Simulation summary

We ran HSE06 on r²SCAN geometries on an O atom (bonded to 2 Ga and 1 Zn; 2.71 Å from the defect) at an O vacancy holding two H (charge 0; as two H on metals; the missing O was bonded to 2 Ga and 1 Zn; nearest metals Ga at 1.7 Å, Ga at 1.9 Å, Zn at 3.4 Å, In at 3.9 Å and Ga at 4.1 Å) in low-density amorphous structure of InGaZnO₄ at 5.24 grams per cubic centimetre (remark: such values missed their lab check; a learned potential made the glass) and found that its ¹⁷O quadrupolar coupling constant C_Q is 5.00 MHz.